Computed values

With a collision-limit estimate on r2SCAN-D4//PBE0-D3(BJ), we obtain for the gas-phase reaction GaI → Ga + I (remark: not checked against measurements; spin-orbit coupling is treated only roughly) an upper limit of log10 k∞ (k∞ in s⁻¹) at 200 °C of -22.4, an upper limit of log10 k∞ (k∞ in s⁻¹) at 300 °C of -16.0 and an upper limit of log10 k∞ (k∞ in s⁻¹) at 400 °C of -11.4.
With a collision-limit estimate on r2SCAN-D4//PBE0-D3(BJ), we obtain for the gas-phase reaction ZnMe(NMe2) → Zn(NMe2) + Me (remark: not checked against measurements) an upper limit of log10 k∞ (k∞ in s⁻¹) at 200 °C of -14.2, an upper limit of log10 k∞ (k∞ in s⁻¹) at 300 °C of -8.5 and an upper limit of log10 k∞ (k∞ in s⁻¹) at 400 °C of -4.5.
With a collision-limit estimate on r2SCAN-D4//PBE0-D3(BJ), we obtain for the gas-phase reaction Si(OMe)3(OiPr) → Si(OMe)2(OiPr) + OMe (remark: not checked against measurements) an upper limit of log10 k∞ (k∞ in s⁻¹) at 200 °C of -33.5, an upper limit of log10 k∞ (k∞ in s⁻¹) at 300 °C of -24.2 and an upper limit of log10 k∞ (k∞ in s⁻¹) at 400 °C of -17.7.
With a collision-limit estimate on CCSD(T)//PBE0-D3(BJ), we obtain for the gas-phase reaction WF2(OH)4 → WF(OH)4 + F (remark: not checked against measurements) an upper limit of log10 k∞ (k∞ in s⁻¹) at 200 °C of -32.4, an upper limit of log10 k∞ (k∞ in s⁻¹) at 300 °C of -23.9 and an upper limit of log10 k∞ (k∞ in s⁻¹) at 400 °C of -17.9.
With a collision-limit estimate on ωB97M-V//PBE0-D3(BJ), we obtain for the gas-phase reaction Sr(OAc)2 → Sr(OAc) + OAc (remark: not checked against measurements) an upper limit of log10 k∞ (k∞ in s⁻¹) at 200 °C of -40.7, an upper limit of log10 k∞ (k∞ in s⁻¹) at 300 °C of -30.2 and an upper limit of log10 k∞ (k∞ in s⁻¹) at 400 °C of -22.8.
Calculations on the gas-phase reaction SeCl2 → SeCl + Cl with a collision-limit estimate on ωB97M-V//PBE0-D3(BJ) (remark: not checked against measurements) yield an upper limit of log10 k∞ (k∞ in s⁻¹) at 200 °C of -10.8, an upper limit of log10 k∞ (k∞ in s⁻¹) at 300 °C of -6.2 and an upper limit of log10 k∞ (k∞ in s⁻¹) at 400 °C of -2.9.
Calculations on the gas-phase reaction GaCl2(OH) → GaCl2 + OH with a collision-limit estimate on PBE0-D3(BJ) (remark: not checked against measurements) yield an upper limit of log10 k∞ (k∞ in s⁻¹) at 200 °C of -26.1, an upper limit of log10 k∞ (k∞ in s⁻¹) at 300 °C of -18.5 and an upper limit of log10 k∞ (k∞ in s⁻¹) at 400 °C of -13.1.
With a collision-limit estimate on r2SCAN-D4//PBE0-D3(BJ), we obtain for the gas-phase reaction Hf(NMe2)3(OEt) → Hf(NMe2)2(OEt) + NMe2 (remark: not checked against measurements) an upper limit of log10 k∞ (k∞ in s⁻¹) at 200 °C of -20.5, an upper limit of log10 k∞ (k∞ in s⁻¹) at 300 °C of -13.5 and an upper limit of log10 k∞ (k∞ in s⁻¹) at 400 °C of -8.6.